Q: What does r2SCAN give for an O atom (of a hydroxyl; neighbours Ga at 1.90 Å (which has 4 O), Zn at 2.07 Å (5 O), In at 2.52 Å (5 O); H at 0.972 Å; 0.97 Å from the defect) at interstitial H (charge -1; as a hydroxyl; nearest metals Ga at 2.5 Å, Zn at 2.5 Å, Ga at 2.9 Å, Zn at 2.9 Å and Zn at 3.2 Å) in InGaZnO₄ in a low-density amorphous state at 4.75 g/cm³ (remark: such values missed their lab check; a learned potential made the glass; metals trap two of the electrons, and in HSE06 such forms are almost never as stable as charge +1; includes a lasting rearrangement of the glass)?
A: The ¹⁷O quadrupolar coupling constant C_Q is -6.52 MHz and the electric field gradient asymmetry parameter is 0.59.